Calculated properties

HSE run on B2S3 (space group Cc, No. 9) finished: calculated lowest direct bandgap = 3.32 eV
r²SCAN run on MnGa2SnN4 (space group I-42m), (112) surface (remark: may be polar) finished: surface formation energy = 1.5 J/m2
r²SCAN run on OTa6 (space group C2/m, No. 12) finished: compression modulus = 231 GPa
r2SCAN+rVV10 run on AsSb3Ta4W (space group Cm, No. 8) finished: total magnetic moment per atom = 0.0 μ_B/atom
r2SCAN+D4 run on MoNbP8Si4 (space group Pm, No. 6) finished: mean atomic volume = 19 Å³ per atom
r2SCAN+U run on GeO9V3 (space group Cc, No. 9) (remark: the magnetic order is undecided) finished: highest magnetic moment on any atom = 0.57 Bohr magnetons, saturation magnetisation μ_0M_s = 0.06 T, lowest energy among non-FM spin configurations, referenced to FM = 1 meV per magnetic atom
r²SCAN run on Ge3Ti5 (space group P63/mcm, No. 193) finished: mass density = 5.92 g cm⁻³, cohesive energy (E_coh) = 5.12 eV per atom, D(EF) = 0.55 per eV per atom
r2SCAN+rVV10 run on BaCu2KSb2 (space group Pnnm, No. 58) finished: compression modulus = 45 GPa
r²SCAN run on Mo4N8Zn2Zr (space group P2/c, No. 13) finished: formation energy = -0.8 eV per atom
HSE run on AgB2LaNa2O6 (space group P21/c, No. 14) finished: calculated band gap Eg = 4.2 eV
r²SCAN run on KSrBi2O6 (space group I-42m) finished: transparency bandwidth above the lowest plasmon energy = 0.38 eV, hyperbolic window width ΔE = 0.05 eV, C*ab = 7, perceptual lightness L* = 44, a* value = -5, colour coordinate b* = -4
r²SCAN run on Ca9Pd (space group P63/mcm, No. 193) finished: mean atomic volume = 40 Å³ per atom